tetragonal La₂MgSi₂ (lanthanum magnesium silicide) (space group P4/mbm), (1 1 0) surface plane
functional: RPBE
adsorption energy of O by RPBE: -2.49 eV
adsorption energy of CO by RPBE: -1.27 eV
adsorption energy of O less that of CO by RPBE: -1.22 eV

tetragonal La₂YAs₂ (lanthanum yttrium arsenide) (space group P4/mbm)
functional: r2SCAN
bulk modulus: 67 GPa

orthorhombic DyNiSi₂ (dysprosium nickel silicide) (space group Cmcm), (1 3 1) surface plane, spin-paired calculation
functional: r2SCAN
work function: 4.08 eV

orthorhombic intermetallic LaNi₂Rh₃ (space group Cmmm)
functional: r2SCAN
density: 9.75 g/cm³
cohesive energy: 5.22 eV/atom
states at Fermi level: 1.168 per eV per atom

Bi3Sb (space group R3m)
functional: r2SCAN+rVV10
shear modulus: 19 GPa
Young's modulus: 48 GPa

Ti5Si4 (space group P41212), (210) surface
functional: PBEsol
surface energy: 2.27 J/m²

monoclinic LaCuSe₂ (lanthanum copper selenide) (space group P2₁/c), (0 1 1) surface plane
functional: r2SCAN+rVV10
surface energy: 0.63 J/m²

tetragonal Nb₄MoSb₄ (niobium molybdenum antimonide) (space group I4/m), (1 1 0) surface plane
functional: RPBE
adsorption energy of O by RPBE: -0.585 eV

MgBe2P2 (space group P-3m1)
functional: HSE06
volume: 14.2 Å³ per atom

orthorhombic Nb₂BN (space group Cmcm)
functional: PBEsol
bulk modulus: 305 GPa

orthorhombic Sm₂Ir₂Ge (samarium iridium germanide) (space group Immm), (1 0 3) surface plane
functional: r2SCAN
surface energy: 1.27 J/m²

tetragonal CaPt₃Ge (calcium platinum germanide) (space group P4/nmm), hydrogen interstitial
functional: r2SCAN
binding energy of one added H atom: 0.05 eV
volume that one added H atom takes up: 2.0 Å³
change of the cell's net moment with one H atom added: 0.00 μB